Simulation summary

Calculations on In on Ge's site in free-standing monolayer GeS (puckered) with HSE (remark: a lower bound, as the guest's own compounds aren't counted; not checked against measurements) yield a neutral defect formation energy under Ge-rich conditions, with μ_In referenced to solid In of 0.19 eV and a neutral defect formation energy under S-rich conditions, with μ_In referenced to solid In of -0.25 eV.